With r2SCAN+rVV10, we obtain for the band of the symmetric C-H stretch of CH3 bonded to C (3 modes per cell) at the reacting site after the step O-H* + Hf(NEtMe)4 → O-Hf(NEtMe)3* + HNEtMe on Si(100)-(2×1) surface made up of H–Si–Si–OH dimers with all OH groups on one side of the row (supercell cross-section 1.2 nm²) (remark: the product may have lower forms) a harmonic vibrational frequency of the band's lowest mode of 3012 cm⁻¹ and an ω<sub>harm</sub> (highest mode of the band) of 3018 cm⁻¹.
Calculations on the band of the umbrella of CH3 bonded to Si (3 modes per cell) at the reacting site after the step O-H* + SiMe3Cl → O-SiMe3* + HCl on amorphous SiO<sub>2</sub> slab bearing 4.1 OH per square nanometer of surface (supercell cross-section 1.5 nm²) with r2SCAN+rVV10 (remark: such values missed their lab check in r2SCAN+rVV10; one small patch, and a learned potential made the glass; the product may have lower forms) yield a harmonic vibrational frequency of the band's lowest mode of 1258 cm⁻¹, an ω<sub>harm</sub> (highest mode of the band) of 1280 cm⁻¹, a band position in the harmonic approximation with the electric vector perpendicular to the surface of 1272 cm⁻¹ and an IR frequency in the harmonic approximation, with the E-field along the surface of 1266 cm⁻¹.
With r2SCAN+rVV10, we obtain for the band of the antisymmetric Mo-F stretch of F bonded to Mo (mixed with the wag of NH2 bonded to Si; motion of the slab's own bonds; 5 modes per cell) at the reacting site before the step N-MoF5* + N2H4 → N-MoF4(NHNH2)* + HF (earlier: MoF6 binds at N-H and loses F as HF; one surface proton had also moved) on β-Si<sub>3</sub>N<sub>4</sub>(0001) with NH<sub>2</sub> and NH coverages of 6.0 and 6.0 nm⁻² (supercell cross-section 1.5 nm²) (remark: such values missed their lab check in r2SCAN+rVV10; less sure, as it couples to atoms that were held) a harmonic vibrational frequency of the band's lowest mode of 527 cm⁻¹, an ω<sub>harm</sub> (highest mode of the band) of 617 cm⁻¹, a band position in the harmonic approximation with the electric vector perpendicular to the surface of 573 cm⁻¹ and an IR frequency in the harmonic approximation, with the E-field along the surface of 545 cm⁻¹.